Cu1 Hf1 Sc4 (P4/mmm), on the lattice of Sc4HfAg | vdW-DF2 | electronic density of states near the Fermi level (within about 0.2 eV) 1.542 states/eV per atom
Ag2 K1 (Imma), on the lattice of KIn2 | SOGGA | electronic density of states near the Fermi level (within about 0.2 eV) 0.350 states/eV per atom
Ba4 Cu2 P1 Sb3 (Cm) | HSE | electronic density of states near the Fermi level (within about 0.2 eV) 0.425 states/eV per atom
Mo1 Zr5 (C2/m) | HSE | electronic density of states near the Fermi level (within about 0.2 eV) 0.909 states/eV per atom
Co2 P2 Y1 (I4/mmm) | r²SCAN+rVV10 | electronic density of states near the Fermi level (within about 0.2 eV) 0.314 states/eV per atom | spin polarisation in the vicinity of the Fermi level 5.00 % | highest spin moment of any atom 0.846 μB
PdInSn (Ima2) | DFT-LDA | electronic density of states near the Fermi level (within about 0.2 eV) 0.360 states/eV per atom
Al3 Cu2 Mo3 (P3m1) | HSE | electronic density of states near the Fermi level (within about 0.2 eV) 0.447 states/eV per atom
Ba2PtAu (Amm2), at 3 GPa | HSE | electronic density of states near the Fermi level (within about 0.2 eV) 0.497 states/eV per atom | mean Fermi velocity ⟨vF⟩ 5.502 10⁵ m/s
VPdSi2 (P4/mmm) | HSE | electronic density of states near the Fermi level (within about 0.2 eV) 0.491 states/eV per atom | mean Fermi velocity ⟨vF⟩ 5.084 10⁵ m/s
HfNbTi2C4 (Pmm2) | GGA-PBEsol | electronic density of states near the Fermi level (within about 0.2 eV) 0.245 states/eV per atom | GH 197.2 GPa | E_Hill 477.2 GPa | ν (Hill average) 0.210 | longitudinal wave speed cL in a polycrystal 8.195 km s⁻¹ | polycrystalline transverse sound velocity 4.966 km s⁻¹
InGa (P4/mmm), on the lattice of InSn | GGA-PBEsol | electronic density of states near the Fermi level (within about 0.2 eV) 0.498 states/eV per atom
Ag1 Ni2 Zn1 (P4/mmm) | WC | electronic density of states near the Fermi level (within about 0.2 eV) 0.415 states/eV per atom | mean Fermi velocity ⟨vF⟩ 4.851 10⁵ m/s
ZrRuN (P4/nmm) | HSE | electronic density of states near the Fermi level (within about 0.2 eV) 0.360 states/eV per atom | GH 166.4 GPa | E_Hill 414.4 GPa | single-crystal elastic constant C11 515.1 GPa | single-crystal elastic constant C12 192.5 GPa | single-crystal elastic constant C13 140.6 GPa
YLaRu2Sn2 (P4mm) | GGA-PBEsol | electronic density of states near the Fermi level (within about 0.2 eV) 0.745 states/eV per atom | GH 33.53 GPa | E_Hill 88.42 GPa | single-crystal elastic constant C11 154.1 GPa | single-crystal elastic constant C12 70.21 GPa | single-crystal elastic constant C13 42.40 GPa
Nb5 Zr1 (C2/m) | GGA-PBEsol | electronic density of states near the Fermi level (within about 0.2 eV) 1.488 states/eV per atom
ScPtAl (P-62m) | DFT-LDA | electronic density of states near the Fermi level (within about 0.2 eV) 0.717 states/eV per atom